Simulation summary

## monoclinic Ti2NbSnS8 (P2/m), fixed Hf2NbSnS8 cell
TPSS results
DOS near EF (about ±0.4 eV): 0.363 states/eV per atom

## orthorhombic AgMnTiS4 (Imma)
r2SCAN results
DOS near EF (about ±0.4 eV): 0.247 states/eV per atom
largest local spin magnetic moment μ_spin: 3.807 μB

## triclinic Cu2CdGeSe2Te2 (P1), P1 configuration, 50% heteroatomic pairs
OFR2 results
DOS near EF (about ±0.4 eV): 0.359 states/eV per atom

## rhombohedral Ag4Co3IrTe8 (R-3m), biaxially strained by -1% in the (0001) plane
r2SCAN results
DOS near EF (about ±0.4 eV): 0.312 states/eV per atom
E(ε) − E(0): 1.885 meV per atom
mean in-plane stress σ∥ (positive = tensile): -1.140 GPa

## VNb2WSe8 (Pmm2)
OFR2 results
DOS near EF (about ±0.4 eV): 0.397 states/eV per atom
largest local spin magnetic moment μ_spin: 1.251 μB

## trigonal Nb2MoO6 (P-31m), P-31m configuration, 67% heteroatomic pairs
PBEsol results
DOS near EF (about ±0.4 eV): 0.669 states/eV per atom

## Sc6Cu4AlIn (Pmmm)
r2SCAN results
DOS near EF (about ±0.4 eV): 0.685 states/eV per atom
energy relative to the I4/mmm ordering: -1.630 meV per atom

## cubic Tl2SbBi (F-43m)
r2SCAN results
DOS near EF (about ±0.4 eV): 0.188 states/eV per atom
energy relative to the P-4m2 ordering: 0.636 meV per atom

## Ir4Pt6Ni2CuAu3 (P1)
HSE06 results
DOS near EF (about ±0.4 eV): 0.656 states/eV per atom

## rhombohedral Y3Pd2Al7 (R-3m)
HSE06 results
DOS near EF (about ±0.4 eV): 0.374 states/eV per atom

## Co2CuPtTi2Si6 (Pm)
r2SCAN results
remark: doubtful: the cells may differ in a second way, such as a distortion that only some of them made, so their differences needn't come from the stated change
DOS near EF (about ±0.4 eV): 0.611 states/eV per atom

## monoclinic Hf5Ti3Mo6 (Pm)
BEEF-vdW results
DOS near EF (about ±0.4 eV): 1.316 states/eV per atom